Simulation summary

With r2SCAN+rVV10 shifted to the HSE06 gap, we obtain for C16H14N2S3 (P-1) an onset of direct absorption at 1 per μm of 4.32 eV, a calculated onset above band gap of 0.03 eV, an onset of direct absorption at 10 per μm of 4.44 eV, a direct absorption at 589 nm of 0.00 per μm and an efficiency of an ideal solar cell 0.5 μm thick by direct absorption of 0.0 %.